DFT results

Pd6PtAg (Fm-3m) | r2SCAN + spin-orbit coupling | spin magnetisation 0.26 T
L12 Mn3Sb (Pm-3m) | r2SCAN + spin-orbit coupling | spin magnetisation 0.57 T
Sc5Co4In (P4/mmm, tetragonal) | r2SCAN + spin-orbit coupling | spin magnetisation 0.12 T
ScTiFe4 (F-43m, cubic) | r2SCAN + spin-orbit coupling | spin magnetisation 0.95 T
NaGdCr2O8 (I-4m2, tetragonal) | r2SCAN + spin-orbit coupling | spin magnetisation 0.50 T
FeNi15Al4 (P4/mmm) | r2SCAN + spin-orbit coupling | spin magnetisation 0.48 T
CrMnRhZn (F-43m) | r2SCAN + spin-orbit coupling | spin magnetisation 0.05 T
Ti4Co5Ni (P4/mmm, tetragonal) | r2SCAN + spin-orbit coupling | spin magnetisation 0.31 T
HfMoCo4 (F-43m, cubic) | r2SCAN + spin-orbit coupling | spin magnetisation 1.10 T
TiCrB4 (Immm, orthorhombic) | r2SCAN + spin-orbit coupling | spin magnetisation 0.43 T
Fe7GaN2 (Fm-3m) | r2SCAN + spin-orbit coupling | spin magnetisation 1.86 T
C14H32Gd2O28 (P-1, triclinic) | r2SCAN + spin-orbit coupling | spin magnetisation 0.25 T
Y3Mn3S8 (R-3m, rhombohedral) | r2SCAN + spin-orbit coupling | spin magnetisation 0.51 T
Zr2MnRu (Fm-3m, cubic) | r2SCAN + spin-orbit coupling | spin magnetisation 0.36 T
Fe4Rh (I4/mmm, tetragonal) | r2SCAN + spin-orbit coupling | spin magnetisation 2.31 T [measured: Fe0.8Rh0.2 (alloy): saturation moment per atom = 2.42 μB]
Fe6Ga2C (P4/mmm, tetragonal) | r2SCAN + spin-orbit coupling | spin magnetisation 0.62 T
Co2CrGa Heusler alloy | r2SCAN + spin-orbit coupling | spin magnetisation 0.79 T [measured: saturation moment per atom = 0.752 μB (at 4.2 or 5 K)]
Fe2TiSn (P4/mmm, tetragonal) | r2SCAN + spin-orbit coupling | spin magnetisation 0.80 T
NaGdCu2F8 (I422) | r2SCAN + spin-orbit coupling | spin magnetisation 0.39 T
V6NiAs (Pm-3, cubic) | r2SCAN + spin-orbit coupling | spin magnetisation 0.37 T
antiperovskite Co3PdN | r2SCAN + spin-orbit coupling | spin magnetisation 1.21 T
FeRh3Ga2 (P4/mmm, tetragonal) | r2SCAN + spin-orbit coupling | spin magnetisation 0.62 T
W3Co3N (Fd-3m, cubic) | r2SCAN + spin-orbit coupling | spin magnetisation 0.75 T
Sc2CrAl3 (P63/mmc, hexagonal) | r2SCAN + spin-orbit coupling | spin magnetisation 0.35 T
K2NaTiF6 (Immm, orthorhombic) | r2SCAN + spin-orbit coupling | spin magnetisation 0.08 T
Ti2VIr (Fm-3m, cubic) | r2SCAN + spin-orbit coupling | spin magnetisation 0.37 T
Mo2Fe21B6 (Fm-3m, cubic) | r2SCAN + spin-orbit coupling | spin magnetisation 1.79 T
Mn2MoAl (Fm-3m, cubic) | r2SCAN + spin-orbit coupling | spin magnetisation 1.07 T
B20 MnSi (P213, cubic) | r2SCAN + spin-orbit coupling | spin magnetisation 1.00 T [measured: saturation magnetisation = 0.205 T (B20, bulk)]
MnPd9Al2 (P4/mmm, tetragonal) | r2SCAN + spin-orbit coupling | spin magnetisation 0.29 T
κ-Co3AlC (Pm-3m) | r2SCAN + spin-orbit coupling | spin magnetisation 0.65 T
YNi4Pd (F-43m, cubic) | r2SCAN + spin-orbit coupling | spin magnetisation 0.28 T